Computed values

Q: What does DFT-PBE give for palladium at the gold position (PdAu) in fluorite-type AuIn2 (1/8 substitution)?
A: The lattice constant a is 6.664 Å, the mean distance from the doped site to its 8 nearest neighbours is 2.819 Å and the change in volume per atom is -0.882 %.